Simulation summary

$\mathrm{Al_{Sn}}$ in white tin (tin) (with 12.5% aluminum) was studied in DFT-PBEsol, where its density of electronic states g(E) within roughly 0.4 eV on either side of the Fermi level equals 0.469 states/eV per atom.

Within rVV10, CrCoS$_2$Br$_2$ (#25) is found to have a calculated VBM–CBM gap of 0.00 eV.